DFT results

| crystal | symmetry | theory | v<sub>t</sub> (polycrystal) [km s⁻¹] | elastic-constant Debye temperature T<sub>D</sub> [K] |
|---|---|---|---|---|
| GaAlB3N5 | R3m | PBEsol | 6.241 | 1039 |
| monoclinic potassium sodium zinc sulfide KNaZnS<sub>2</sub> | C2/c | HSE06 | 1.695 | 195.1 |
| CdPb3Se4 | Pm-3m | HSE06 | 1.905 | 208.2 |
| orthorhombic intermetallic ZrTiTa<sub>2</sub>Mo<sub>6</sub> | Amm2 | EAM (force field) | 2.850 | 372.0 |